Simulation summary

* Zr(NMe2)4 adsorbed on 4H-SiC(0001), with one OH on each top Si atom, molecular adsorption, coverage 1.02 nm⁻²: r2SCAN+rVV10 (remark: an idealized termination; at best metastable, as a reacted form is lower in r2SCAN+rVV10) minimum Zr-O distance between adsorbate Zr and surface O 2.57 Å, shortest H···N hydrogen-bond distance (surface O-H donor) 1.57 Å, largest Zr-N bond length change, adsorbed minus free molecule 0.086 Å, largest C-N bond length change, adsorbed minus free molecule 0.018 Å, largest C-H bond length change, adsorbed minus free molecule -0.010 Å
* Zr(NMe2)4 adsorbed on amorphous SiO2 with 4.1 OH per nm², molecular adsorption, coverage 0.69 nm⁻²: r2SCAN+rVV10 (remark: one small patch, and a learned potential made the glass; the surface is metastable, as it has a lower form; at best metastable, as a reacted form is lower in r2SCAN+rVV10) minimum Zr-O distance between adsorbate Zr and surface O 2.51 Å, minimum N-Si distance between adsorbate N and surface Si 1.93 Å, largest Zr-N bond length change, adsorbed minus free molecule 0.258 Å, largest C-N bond length change, adsorbed minus free molecule 0.030 Å, largest C-H bond length change, adsorbed minus free molecule -0.010 Å